Simulation summary

Within r²SCAN, tetragonal NiPrBC (P4/nmm) is found to have a density of 6.90 g/cm³, an energy above competing phases of 18 meV/atom and a states at Fermi level of 0.22 per eV per atom.

Within r²SCAN, Rh2Pt3Ga (C2/m) is found to have a density of 16.32 g/cm³, an energy above competing phases of 88 meV/atom, a cohesive energy of 5.36 eV/atom and a states at Fermi level of 0.90 per eV per atom.

Within r²SCAN, orthorhombic TlCo2Lu (Pmma) is found to have a density of 11.62 g/cm³, an energy above competing phases of 38 meV/atom, a cohesive energy of 4.11 eV/atom and a states at Fermi level of 0.51 per eV per atom.

Within optB86b-vdW, monoclinic Cu2GeI4 (P2/m) is found to have a density of 5.49 g/cm³ and an energy above competing phases of 24 meV/atom.

La2Pt2O7 (Fd-3m) was studied in LDA, where its density equals 9.23 g/cm³.

Rh6SiAsP (I4mm) was studied in PBEsol, where its density equals 9.65 g/cm³ and its states at Fermi level equals 0.42 per eV per atom.

Within vdW-DF3-opt2, hexagonal PTeI (P6_3mc) is found to have a density of 5.39 g/cm³ and an energy above competing phases of 78 meV/atom.

Within r²SCAN, trigonal Ca2BaN2 (P-3m1) is found to have a density of 4.08 g/cm³, an energy above competing phases of 72 meV/atom and a cohesive energy of 3.92 eV/atom.

Ba2Ni2Ga3Si (Cm) was studied in r²SCAN, where its density equals 6.08 g/cm³, its energy above competing phases equals 42 meV/atom, its cohesive energy equals 3.81 eV/atom and its states at Fermi level equals 0.50 per eV per atom.

Within PBE, CaIr (Pm-3m) is found to have a density of 9.72 g/cm³, an energy above competing phases of 386 meV/atom, a cohesive energy of 4.63 eV/atom and a states at Fermi level of 0.54 per eV per atom.

B2 BePd (Pm-3m) was studied in PBE, where its density equals 8.47 g/cm³, its energy above competing phases equals -139 meV/atom, its cohesive energy equals 4.30 eV/atom and its states at Fermi level equals 0.49 per eV per atom. In the lab, it shows a density of 8.54 g/cm³ (X-ray density).

trigonal Cu2GdLiP2 (P-3m1) was studied in r²SCAN, where its density equals 6.46 g/cm³, its energy above competing phases equals -45 meV/atom, its cohesive energy equals 4.26 eV/atom and its states at Fermi level equals 0.05 per eV per atom.